Calculated properties

According to PET-MAD-S 1.6 (machine-learned potential), a neutral native Ca interstitial (Ca<sub>i</sub>) in CaPt<sub>6</sub>B<sub>2</sub> [P-31m] (27-atom cell, from the pure elements) has an E<sub>form</sub> of -2.87 eV.
At the TM level, a neutral C vacancy (VC) in TaNbCN [P6<sub>3</sub>mc] (32-atom cell, from the pure elements) (remark: doubtful: it includes the strain energy of another functional's geometry) shows an E<sub>form</sub> of 1.55 eV.
According to OFR2, a neutral Ti interstitial in Ti5Al2N3 [R-3m] (40-atom cell, from the pure elements) (remark: doubtful: it includes the strain energy of another functional's geometry) has an E<sub>form</sub> of 4.25 eV.
According to vdW-DF2, a neutral Pd vacancy in tetragonal PdO [P42/mmc] (32-atom cell, O-rich) (remark: doubtful: it includes the strain energy of another functional's geometry) has an E<sub>form</sub> of -0.87 eV.
According to MACE-MPA-0 (machine-learned potential), neutral C at an interstitial site (C<sub>i</sub>) in ordered Rh<sub>2</sub>ZnSn<sub>0.5</sub>Si<sub>0.5</sub> [P4/mmm] (32-atom cell, from the pure elements) has an E<sub>form</sub> of 2.65 eV.
At the PET-OMAD-S (machine-learned potential) level, a neutral vanadium vacancy (Vac<sub>V</sub>) in V<sub>2</sub>Ru<sub>3</sub> [I4/mmm] (25-atom cell, V-rich) shows an E<sub>form</sub> of 2.21 eV.
According to PBEsol, a neutral As vacancy (VAs) (site 2 of 2) in ordered Ga<sub>0.5</sub>Al<sub>0.5</sub>P<sub>0.25</sub>As<sub>0.75</sub> [Pmm2] (32-atom cell, from the pure elements) has an E<sub>form</sub> of 3.63 eV.
At the r2SCAN level, neutral H at an interstitial site (H<sub>i</sub>) in YCu<sub>6</sub>Ge<sub>2</sub> [P4/mmm] (36-atom cell, from the pure elements) shows an E<sub>form</sub> of 0.18 eV.
According to PBEsol, a neutral Ag-on-In antisite (AgIn) (next to 3 Ag, 3 Au, 3 In and 2 Ni) in NiAuAgIn<sub>2</sub> [P3m1] (30-atom cell, from the pure elements) (remark: doubtful) has an E<sub>form</sub> of 0.57 eV.
According to PBEsol, a neutral Zr-on-Fe antisite (ZrFe) in C15 ZrFe<sub>2</sub> [Fd-3m] (24-atom cell, Fe-rich) has an E<sub>form</sub> of 2.33 eV.
At the r2SCAN level, a neutral Ir vacancy (VIr) in IrCu<sub>3</sub> [P6<sub>3</sub>/mmc] (24-atom cell, Cu-rich) shows an E<sub>form</sub> of 0.92 eV.
According to TM, a neutral O vacancy (Vac<sub>O</sub>) (site 2 of 5) in TaVO<sub>5</sub> [Pmc2<sub>1</sub>] (28-atom cell, from the pure elements) (remark: doubtful: it includes the strain energy of another functional's geometry) has an E<sub>form</sub> of 5.23 eV.
According to LDA, a neutral native S interstitial (S<sub>i</sub>) in Sc<sub>8</sub>C<sub>3</sub>NS<sub>3</sub> [R-3m] (30-atom cell, from the pure elements) (remark: doubtful: it includes the strain energy of another functional's geometry) has an E<sub>form</sub> of -4.65 eV.
According to SCAN+rVV10, a neutral Zr vacancy (VZr) (12-fold site) in Zr<sub>4</sub>O [Pm-3m] (40-atom cell, O-rich) (remark: doubtful: it includes the strain energy of another functional's geometry) has an E<sub>form</sub> of 1.43 eV.
According to PET-OMat-S (machine-learned potential), a neutral Sc vacancy (VSc) (12-fold site) in Sc<sub>6</sub>PtTe<sub>2</sub> [P31m] (27-atom cell, from the pure elements) has an E<sub>form</sub> of 1.45 eV.
According to r2SCAN, a neutral Pd vacancy (site 3 of 3) in Sr2CaPd4Sb3 [P-4m2] (30-atom cell, from the pure elements) has an E<sub>form</sub> of 0.87 eV.
According to PET-OMat-S (machine-learned potential), a neutral Sb-on-P antisite (SbP) (site 2 of 2) in In<sub>3</sub>NPSb [Cm] (36-atom cell, from the pure elements) has an E<sub>form</sub> of 0.87 eV.
At the HSE06 level, a neutral Si vacancy in YbRu2Si2 [I4/mmm] (25-atom cell, from the pure elements) (remark: doubtful: it includes the strain energy of another functional's geometry) shows an E<sub>form</sub> of 5.11 eV.
According to PET-OMat-S (machine-learned potential), a neutral Ag-on-Cr antisite in AgCrTiS4 [I212121] (28-atom cell, from the pure elements) has an E<sub>form</sub> of 2.53 eV.
According to PET-OMat-S (machine-learned potential), a neutral P vacancy (VP) (6-fold site) in monoclinic tungsten diphosphide (36-atom cell, W-rich) has an E<sub>form</sub> of 1.37 eV.
At the PBEsol level, a neutral In vacancy (VIn) in ZrAuIn [P6<sub>3</sub>/mmc] (36-atom cell, from the pure elements) shows an E<sub>form</sub> of 1.13 eV.
At the HSE06 level, a neutral Au-on-La antisite in La2Rh3AuGa4 [P-4m2] (30-atom cell, from the pure elements) (remark: doubtful: it includes the strain energy of another functional's geometry) shows an E<sub>form</sub> of 3.17 eV.
According to PET-OMAD-S (machine-learned potential), a neutral Zr vacancy in Zr3IrGa5 [P31m] (27-atom cell, from the pure elements) has an E<sub>form</sub> of 2.75 eV.
According to vdW-DF-cx, a neutral As vacancy (VAs) (site 2 of 7) in ordered In<sub>0.875</sub>Ga<sub>0.125</sub>P<sub>0.125</sub>As<sub>0.875</sub> [P1] (32-atom cell, from the pure elements) (remark: doubtful: it includes the strain energy of another functional's geometry) has an E<sub>form</sub> of 2.29 eV.
At the HSE06 level, a neutral Br vacancy (VBr) in Tl<sub>2</sub>MnCl<sub>2</sub>Br<sub>4</sub> [I4/mmm] (36-atom cell, from the pure elements) (remark: doubtful: it includes the strain energy of another functional's geometry) shows an E<sub>form</sub> of -0.25 eV.
According to TM, a neutral S-on-Se antisite (site 1 of 5) in Ta2Mo2S3Se5 [P3m1] (48-atom cell, from the pure elements) (remark: doubtful: it includes the strain energy of another functional's geometry) has an E<sub>form</sub> of -0.31 eV.
At the r2SCAN level, a neutral Mo vacancy (VMo) in MoMnIr<sub>2</sub> [P4/mmm] (32-atom cell, from the pure elements) (remark: doubtful: it includes the strain energy of another functional's geometry) shows an E<sub>form</sub> of 1.54 eV.
At the PBEsol level, a neutral Bi vacancy (VBi) (site 1 of 2) in KBi<sub>2</sub>SbO<sub>6</sub> [R3] (40-atom cell, from the pure elements) shows an E<sub>form</sub> of 4.94 eV.
At the LDA level, a neutral H interstitial in InGaBP3 [Cm] (36-atom cell, from the pure elements) (remark: doubtful: it includes the strain energy of another functional's geometry) shows an E<sub>form</sub> of 0.31 eV.
According to optB88-vdW, a neutral Se vacancy (VSe) (site 1 of 2) in TiMoSeTe<sub>3</sub> [P3m1] (36-atom cell, from the pure elements) (remark: doubtful: it includes the strain energy of another functional's geometry) has an E<sub>form</sub> of 3.01 eV.
According to PBEsol, a neutral native Pt interstitial (Pt<sub>i</sub>) in MgSc<sub>2</sub>Pt<sub>2</sub> [P4/mbm] (30-atom cell, from the pure elements) has an E<sub>form</sub> of 0.10 eV.
At the PBEsol+D3(BJ) level, neutral Li at an interstitial site (Li<sub>i</sub>) in ordered SrAuP<sub>0.5</sub>As<sub>0.5</sub> [P-6m2] (24-atom cell, from the pure elements) (remark: doubtful: it includes the strain energy of another functional's geometry) shows an E<sub>form</sub> of 0.84 eV.